Simulation summary

crystal  space group  case  method  result
ScGaO3  C2/c  holes  HSE06+SOC  Seebeck coefficient at 600 K (doping 1e+18 per cm³) 723 μV/K; Seebeck coefficient at 600 K (doping 1e+19 per cm³) 525 μV/K; Seebeck coefficient at 600 K (doping 1e+20 per cm³) 328 μV/K; Seebeck coefficient at 600 K (doping 1e+21 per cm³) 138 μV/K
Sr2Ni(BO3)2  #12  -  r²SCAN+U  rms displacement along one axis at 298 K (Sr) 0.080 Å; rms displacement along one axis at 298 K (Ni) 0.073 Å; rms displacement along one axis at 298 K (B) 0.073 Å; rms displacement along one axis at 298 K (O) 0.087 Å